HSE06 on r2SCAN geometries run on amorphous In-Ga mixed oxide with a molar In-to-Ga ratio of 1:1, O atom (bonded to 3 In at 2.04 to 2.14 Å), non-defective cell, melt-quench realization 5 (remark: such values missed their lab check; a learned potential made the glass) finished: ¹⁷O quadrupole coupling constant (C_Q) = 6.77 MHz
rev-vdW-DF2 with HSE06 band edges run on 1T-HfS2, carbon dopant on a hafnium site, Δμ_i = 0 for all elements, relative to the elemental phases (remark: not checked against measurements) finished: E_form (E_F at midgap) = 7.86 eV, most stable charge state with the Fermi level at midgap = 0.00 e
r²SCAN run on 4H-SiC, complex of an aluminum dopant on a silicon site and a phosphorus dopant on a silicon site, polytype 4H, defect charge 0, Si position with 4-fold C coordination at 1.88-1.89 Å finished: Bader charge on a single C atom at 1.1 Å from the defect centre = -2.55 e, C Bader charge averaged over 2 atoms located 2.4 Å from the center of the defect = -2.47 e, C Bader charge averaged over 2 atoms located 2.5 Å from the center of the defect = -2.78 e, Si Bader charge averaged over 4 atoms located 2.7 Å from the center of the defect = 2.74 e, Bader charge on a single C atom at 3.2 Å from the defect centre = -2.49 e, Bader charge on a single C atom at 3.3 Å from the defect centre = -2.78 e
LAK on r2SCAN geometries run on amorphous InGaZnO_x (In/Ga/Zn molar ratio 5/1/6), O atom (bonded to 2 In and 2 Zn; 3.86 Å from the defect) at an O vacancy with one H 2.4 Å away (charge -1; as H on metal; the missing O was bonded to 1 In and 2 Zn; the metals nearest to the vacant site are Zn at 1.5 Å, Zn at 1.6 Å, In at 2.4 Å, Zn at 2.8 Å and Zn at 2.9 Å) (remark: such values missed their lab check; a learned potential made the glass; it may ionize in a larger cell; metals trap two of the electrons, and in HSE06 such forms are almost never as stable as charge +1) finished: ¹⁷O quadrupole coupling constant (C_Q) = 5.83 MHz